- CaAgRhH<sub>6</sub> (F-43m), -1.5% strain applied along the [001] axis: HSE06 hybrid DFT computed band gap 3.32 eV